DFT results

* Sb(SO4)2 (P-3m1), 121Sb Mössbauer spectrum: r²SCAN+rVV10 Sb isomer shift δ (vs. InSb) -3.26 mm/s, electric quadrupole interaction parameter eQV_zz for antimony -2.57 mm/s, antimony electric field gradient (Vzz) 5.87 ×10²¹ V/m², asymmetry parameter η of the Sb EFG tensor 0.00
* Au3Sb2F18 (P21/c, monoclinic), 121Sb nuclear gamma resonance (NGR) spectrum: r²SCAN+rVV10 Sb isomer shift δ (vs. InSb) 9.66 mm/s, electric quadrupole interaction parameter eQV_zz for antimony -5.24 mm/s, antimony electric field gradient (Vzz) 12.0 ×10²¹ V/m², asymmetry parameter η of the Sb EFG tensor 0.20
* Ba2Pd6SnSb (C2/m), 121Sb Mössbauer spectrum: r²SCAN Sb isomer shift δ (vs. InSb) 2.18 mm/s, electric quadrupole interaction parameter eQV_zz for antimony -4.15 mm/s, antimony electric field gradient (Vzz) 9.47 ×10²¹ V/m², asymmetry parameter η of the Sb EFG tensor 0.54
* Na8Sb2S (C2/m, monoclinic), 121Sb nuclear gamma resonance (NGR) spectrum: r²SCAN+rVV10 Sb isomer shift δ (vs. InSb) 1.28 mm/s, electric quadrupole interaction parameter eQV_zz for antimony 2.78 mm/s, antimony electric field gradient (Vzz) -6.35 ×10²¹ V/m², asymmetry parameter η of the Sb EFG tensor 0.31
* MgRuSb (Pnma, orthorhombic), 121Sb nuclear gamma resonance (NGR) spectrum: r²SCAN Sb isomer shift δ (vs. InSb) 2.28 mm/s, electric quadrupole interaction parameter eQV_zz for antimony -7.03 mm/s, antimony electric field gradient (Vzz) 16.0 ×10²¹ V/m², asymmetry parameter η of the Sb EFG tensor 0.40
* ZrSb(PO4)3 (R3c), 121Sb Mössbauer spectrum: r²SCAN Sb isomer shift δ (vs. InSb) 10.23 mm/s, electric quadrupole interaction parameter eQV_zz for antimony 0.19 mm/s, antimony electric field gradient (Vzz) -0.44 ×10²¹ V/m², asymmetry parameter η of the Sb EFG tensor 0.00
* Y2ScCSb (P4/mmm, tetragonal), 121Sb nuclear gamma resonance (NGR) spectrum: r²SCAN Sb isomer shift δ (vs. InSb) 1.84 mm/s, electric quadrupole interaction parameter eQV_zz for antimony 3.66 mm/s, antimony electric field gradient (Vzz) -8.35 ×10²¹ V/m², asymmetry parameter η of the Sb EFG tensor 0.00
* Na3SbTe3 (P213), 121Sb Mössbauer spectrum: r²SCAN+rVV10 Sb isomer shift δ (vs. InSb) -3.99 mm/s, electric quadrupole interaction parameter eQV_zz for antimony 6.19 mm/s, antimony electric field gradient (Vzz) -14.1 ×10²¹ V/m², asymmetry parameter η of the Sb EFG tensor 0.00
* CaRh4Sb2 (P42/mnm, tetragonal), 121Sb nuclear gamma resonance (NGR) spectrum: r²SCAN Sb isomer shift δ (vs. InSb) 2.31 mm/s, electric quadrupole interaction parameter eQV_zz for antimony -3.61 mm/s, antimony electric field gradient (Vzz) 8.24 ×10²¹ V/m², asymmetry parameter η of the Sb EFG tensor 0.23
* TlMgSbTe3 (P21/m, monoclinic), 121Sb nuclear gamma resonance (NGR) spectrum: r²SCAN+rVV10 Sb isomer shift δ (vs. InSb) -6.49 mm/s, electric quadrupole interaction parameter eQV_zz for antimony 2.13 mm/s, antimony electric field gradient (Vzz) -4.86 ×10²¹ V/m², asymmetry parameter η of the Sb EFG tensor 0.41
* PdGaSb (P42/mmc, tetragonal), 121Sb nuclear gamma resonance (NGR) spectrum: r²SCAN Sb isomer shift δ (vs. InSb) -1.52 mm/s, electric quadrupole interaction parameter eQV_zz for antimony -2.11 mm/s, antimony electric field gradient (Vzz) 4.82 ×10²¹ V/m², asymmetry parameter η of the Sb EFG tensor 0.00
* Yb4Rh7Sb6 (Im-3m, cubic), 121Sb nuclear gamma resonance (NGR) spectrum: r²SCAN Sb isomer shift δ (vs. InSb) 1.64 mm/s, electric quadrupole interaction parameter eQV_zz for antimony -3.44 mm/s, antimony electric field gradient (Vzz) 7.84 ×10²¹ V/m², asymmetry parameter η of the Sb EFG tensor 0.00
* Ag2SbSeS2 (Cmc21, orthorhombic), 121Sb nuclear gamma resonance (NGR) spectrum: r²SCAN+rVV10 Sb isomer shift δ (vs. InSb) -2.43 mm/s, electric quadrupole interaction parameter eQV_zz for antimony 1.89 mm/s, antimony electric field gradient (Vzz) -4.32 ×10²¹ V/m², asymmetry parameter η of the Sb EFG tensor 0.43
* Sr2NiSbN (P4/mmm, tetragonal), 121Sb nuclear gamma resonance (NGR) spectrum: r²SCAN Sb isomer shift δ (vs. InSb) 0.34 mm/s, electric quadrupole interaction parameter eQV_zz for antimony -16.22 mm/s, antimony electric field gradient (Vzz) 37.0 ×10²¹ V/m², asymmetry parameter η of the Sb EFG tensor 0.00
* AgAu7In2Sb2 (C2/m, monoclinic), 121Sb nuclear gamma resonance (NGR) spectrum: r²SCAN Sb isomer shift δ (vs. InSb) -2.30 mm/s, electric quadrupole interaction parameter eQV_zz for antimony -4.72 mm/s, antimony electric field gradient (Vzz) 10.8 ×10²¹ V/m², asymmetry parameter η of the Sb EFG tensor 0.46
* C12H12Br3N2Sb (P-1, triclinic), 121Sb nuclear gamma resonance (NGR) spectrum: r²SCAN+rVV10 Sb isomer shift δ (vs. InSb) -8.90 mm/s, electric quadrupole interaction parameter eQV_zz for antimony -5.27 mm/s, antimony electric field gradient (Vzz) 12.0 ×10²¹ V/m², asymmetry parameter η of the Sb EFG tensor 0.93
* SrSb2Se4 (Cmcm), 121Sb Mössbauer spectrum: r²SCAN+rVV10 Sb isomer shift δ (vs. InSb) -7.61 mm/s, electric quadrupole interaction parameter eQV_zz for antimony 1.94 mm/s, antimony electric field gradient (Vzz) -4.44 ×10²¹ V/m², asymmetry parameter η of the Sb EFG tensor 0.14
* CaNi4SbAs2 (P4/mmm, tetragonal), 121Sb nuclear gamma resonance (NGR) spectrum: r²SCAN Sb isomer shift δ (vs. InSb) 2.42 mm/s, electric quadrupole interaction parameter eQV_zz for antimony -2.96 mm/s, antimony electric field gradient (Vzz) 6.76 ×10²¹ V/m², asymmetry parameter η of the Sb EFG tensor 0.00
* Au2Bi2Sb (R-3m, rhombohedral), 121Sb nuclear gamma resonance (NGR) spectrum: r²SCAN+rVV10 Sb isomer shift δ (vs. InSb) -1.71 mm/s, electric quadrupole interaction parameter eQV_zz for antimony -1.25 mm/s, antimony electric field gradient (Vzz) 2.86 ×10²¹ V/m², asymmetry parameter η of the Sb EFG tensor 0.00
* Cs2CaHgSb2 (Ibam), 121Sb Mössbauer spectrum: r²SCAN+rVV10 Sb isomer shift δ (vs. InSb) 0.55 mm/s, electric quadrupole interaction parameter eQV_zz for antimony 10.67 mm/s, antimony electric field gradient (Vzz) -24.3 ×10²¹ V/m², asymmetry parameter η of the Sb EFG tensor 0.37
* Sc3Rh4Sb (R-3m, rhombohedral), 121Sb nuclear gamma resonance (NGR) spectrum: r²SCAN Sb isomer shift δ (vs. InSb) 2.84 mm/s, electric quadrupole interaction parameter eQV_zz for antimony 1.47 mm/s, antimony electric field gradient (Vzz) -3.36 ×10²¹ V/m², asymmetry parameter η of the Sb EFG tensor 0.00
* Y6CuSb2 (P-62m, hexagonal), 121Sb nuclear gamma resonance (NGR) spectrum: r²SCAN+rVV10 Sb isomer shift δ (vs. InSb) 1.76 mm/s, electric quadrupole interaction parameter eQV_zz for antimony 1.21 mm/s, antimony electric field gradient (Vzz) -2.75 ×10²¹ V/m², asymmetry parameter η of the Sb EFG tensor 0.00
* RhPd2Sb6 (P-31m), 121Sb Mössbauer spectrum: r²SCAN Sb isomer shift δ (vs. InSb) -0.91 mm/s, electric quadrupole interaction parameter eQV_zz for antimony -5.34 mm/s, antimony electric field gradient (Vzz) 12.2 ×10²¹ V/m², asymmetry parameter η of the Sb EFG tensor 0.45
* CeAcSbO2 (I4mm, tetragonal), 121Sb nuclear gamma resonance (NGR) spectrum: r²SCAN Sb isomer shift δ (vs. InSb) 0.14 mm/s, electric quadrupole interaction parameter eQV_zz for antimony 9.30 mm/s, antimony electric field gradient (Vzz) -21.2 ×10²¹ V/m², asymmetry parameter η of the Sb EFG tensor 0.22
* thallium antimonide (C2/m, monoclinic), 121Sb nuclear gamma resonance (NGR) spectrum: r²SCAN+rVV10 Sb isomer shift δ (vs. InSb) -2.16 mm/s, electric quadrupole interaction parameter eQV_zz for antimony 8.33 mm/s, antimony electric field gradient (Vzz) -19.0 ×10²¹ V/m², asymmetry parameter η of the Sb EFG tensor 0.36
* RhPd3Sb2 (C2/m, monoclinic), 121Sb nuclear gamma resonance (NGR) spectrum: r²SCAN Sb isomer shift δ (vs. InSb) 0.41 mm/s, electric quadrupole interaction parameter eQV_zz for antimony 4.71 mm/s, antimony electric field gradient (Vzz) -10.7 ×10²¹ V/m², asymmetry parameter η of the Sb EFG tensor 0.96
* LaIrSb (P-62m), 121Sb Mössbauer spectrum: r²SCAN Sb isomer shift δ (vs. InSb) 0.91 mm/s, electric quadrupole interaction parameter eQV_zz for antimony -5.54 mm/s, antimony electric field gradient (Vzz) 12.6 ×10²¹ V/m², asymmetry parameter η of the Sb EFG tensor 0.22
* PdBiSb (Pmn21), 121Sb Mössbauer spectrum: r²SCAN+rVV10 Sb isomer shift δ (vs. InSb) -1.10 mm/s, electric quadrupole interaction parameter eQV_zz for antimony -2.92 mm/s, antimony electric field gradient (Vzz) 6.67 ×10²¹ V/m², asymmetry parameter η of the Sb EFG tensor 0.37
* Ni6GaSb (P4/mmm), 121Sb Mössbauer spectrum: r²SCAN Sb isomer shift δ (vs. InSb) 2.74 mm/s, electric quadrupole interaction parameter eQV_zz for antimony -1.43 mm/s, antimony electric field gradient (Vzz) 3.26 ×10²¹ V/m², asymmetry parameter η of the Sb EFG tensor 0.00
* Zr10CrSb4As (I422), 121Sb Mössbauer spectrum: r²SCAN Sb isomer shift δ (vs. InSb) 2.20 mm/s, electric quadrupole interaction parameter eQV_zz for antimony 5.25 mm/s, antimony electric field gradient (Vzz) 12.0 ×10²¹ V/m², asymmetry parameter η of the Sb EFG tensor 0.98
* Ag3SbCl2F6 (C2/m), 121Sb Mössbauer spectrum: r²SCAN Sb isomer shift δ (vs. InSb) 9.62 mm/s, electric quadrupole interaction parameter eQV_zz for antimony -0.91 mm/s, antimony electric field gradient (Vzz) 2.08 ×10²¹ V/m², asymmetry parameter η of the Sb EFG tensor 0.24
* LaRh3Sb (Cmcm, orthorhombic), 121Sb nuclear gamma resonance (NGR) spectrum: r²SCAN Sb isomer shift δ (vs. InSb) 2.08 mm/s, electric quadrupole interaction parameter eQV_zz for antimony -8.32 mm/s, antimony electric field gradient (Vzz) 19.0 ×10²¹ V/m², asymmetry parameter η of the Sb EFG tensor 0.23